Computed values

PBEsol+DMFT predicts that Ti2FeNi9 in P4/mmm has a max. long-lived d moment (PM state) of 2.661 μB and a largest instantaneous d-shell magnetic moment of 2.836 μB.

PBEsol+DMFT predicts that monoclinic IrMn$_3$Ag$_2$ in Pm has a max. long-lived d moment (PM state) of 3.700 μB and a largest instantaneous d-shell magnetic moment of 3.828 μB.

PBEsol+DMFT gives Mn2AlGa in P4/mmm a max. long-lived d moment (PM state) of 1.979 μB and a largest instantaneous d-shell magnetic moment of 2.598 μB.

PBEsol+DMFT predicts that trigonal TiV$_3$S$_5$Te$_3$ in P3m1 has a max. long-lived d moment (PM state) of 0.675 μB, a largest instantaneous d-shell magnetic moment of 1.937 μB and a quasiparticle mass enhancement of 1.564.

PBEsol+DMFT gives rhombohedral Pt$_2$NiSi$_3$ in R3m a max. long-lived d moment (PM state) of 0.064 μB, a largest instantaneous d-shell magnetic moment of 0.988 μB and a quasiparticle mass enhancement of 1.140.

PBEsol+DMFT predicts that orthorhombic La$_2$Cu$_2$O$_5$ in Pbam ((100) plane strained biaxially by -0.8%) has a max. long-lived d moment (PM state) of 0.776 μB and a largest instantaneous d-shell magnetic moment of 0.919 μB.

PBEsol+DMFT predicts that NiAg3Al3 in R3m has a max. long-lived d moment (PM state) of 0.086 μB, a largest instantaneous d-shell magnetic moment of 0.948 μB and a quasiparticle mass enhancement of 1.155.

PBEsol+DMFT predicts that TaRuPt4 in F-43m has a max. long-lived d moment (PM state) of 0.800 μB, a largest instantaneous d-shell magnetic moment of 1.730 μB and a quasiparticle mass enhancement of 1.642.

PBEsol+DMFT predicts that HfMn2P2 in I4/mmm has a max. long-lived d moment (PM state) of 0.276 μB, a largest instantaneous d-shell magnetic moment of 1.832 μB and a quasiparticle mass enhancement of 1.319.

PBEsol+DMFT gives monoclinic PdTeI$_2$ in P2$_1$/m (shear strain of +2.25% between the [100] and [010] directions) a max. long-lived d moment (PM state) of 0.000 μB, a largest instantaneous d-shell magnetic moment of 0.713 μB and a quasiparticle mass enhancement of 1.011.

PBEsol+DMFT predicts that monoclinic TiOF$_2$ in C2/c has a max. long-lived d moment (PM state) of 0.000 μB and a largest instantaneous d-shell magnetic moment of 1.092 μB.

PBEsol+DMFT gives rhombohedral LiNbO$_3$ in R3c (shear strain of +6.75% between the [0001] and [11$\bar{2}$0] directions) a max. long-lived d moment (PM state) of 0.017 μB and a largest instantaneous d-shell magnetic moment of 1.363 μB.